alpha-Al2O3 (R-3c), Cl on O's site next to a vacancy of Al, charge +1, spin 1/2, about C1 symmetry, nucleus: Al with 6 O at 1.82 to 2.01 Å, 1.88 Å from the atom with the most spin / HSE06 hybrid DFT (remark: the ground state is unsure; the isotropic part lacks core polarization) / ²⁷Al isotropic hyperfine coupling constant: -15.3 MHz / ²⁷Al dipolar hyperfine coupling b (A∥ = a_iso + 2b): 1.62 MHz